Formula	Space group	System	Theory	Result
CaF2-type platinum dialuminide	-	-	PBE	average DOS within approximately ±0.2 eV of the Fermi level 0.397 states/eV per atom; average electron speed at the Fermi level 9.917 10⁵ m/s; G_VRH 39.23 GPa; E_Hill 106.9 GPa; elastic stiffness constant C11 172.9 GPa; elastic stiffness constant C12 108.7 GPa
B2 NiMn	Pm-3m, no. 221	-	r2SCAN	average DOS within approximately ±0.2 eV of the Fermi level 0.507 states/eV per atom; average electron speed at the Fermi level 4.403 10⁵ m/s; spin polarization P close to the Fermi level -39.01 %; maximum site-projected spin moment 3.833 Bohr magnetons
monoclinic Ti4NbN5	C2/m, no. 12	-2% uniaxial deformation along [100]	r2SCAN	average DOS within approximately ±0.2 eV of the Fermi level 0.418 states/eV per atom
monoclinic RuPdNi2Si4	Pm, no. 6	-	r2SCAN	average DOS within approximately ±0.2 eV of the Fermi level 0.225 states/eV per atom
Ge4Si3C	Cm	-3.6% biaxial strain in the (001) plane	PBEsol	average DOS within approximately ±0.2 eV of the Fermi level 0.145 states/eV per atom; strain energy 27.11 meV per atom; mean in-plane stress σ∥ (positive = tensile) -6.331 GPa
trigonal CoNiCu	P3m1, no. 156	uniaxial [1-100] strain of -3%, laterally clamped	PBEsol	average DOS within approximately ±0.2 eV of the Fermi level 1.073 states/eV per atom; average electron speed at the Fermi level 3.040 10⁵ m/s; spin polarization P close to the Fermi level -67.25 %; maximum site-projected spin moment 1.594 Bohr magnetons
Ti	Im-3m	-	optB86b-vdW	average DOS within approximately ±0.2 eV of the Fermi level 2.197 states/eV per atom; average electron speed at the Fermi level 3.044 10⁵ m/s; elastic stiffness constant C11 99.62 GPa; elastic stiffness constant C12 119.3 GPa; elastic stiffness constant C44 38.29 GPa
tetragonal Nb4N3	-	+3% biaxial strain parallel to (001), zero out-of-plane strain	PBEsol	average DOS within approximately ±0.2 eV of the Fermi level 0.436 states/eV per atom; strain energy 44.76 meV per atom; mean in-plane stress σ∥ (positive = tensile) 19.34 GPa
rhombohedral Au5Bi	R32, no. 155	uniaxial [1-100] strain of +1.6%, laterally clamped	LDA	average DOS within approximately ±0.2 eV of the Fermi level 0.264 states/eV per atom
hexagonal Co4GeTi	P-6m2, no. 187	at 20 GPa	LDA	average DOS within approximately ±0.2 eV of the Fermi level 0.958 states/eV per atom
tetragonal PtNi4Al5	P4/mmm, no. 123	-	PBE	average DOS within approximately ±0.2 eV of the Fermi level 0.429 states/eV per atom
monoclinic In4GaNSb4	Cm, no. 8	-	rSCAN	average DOS within approximately ±0.2 eV of the Fermi level 0.083 states/eV per atom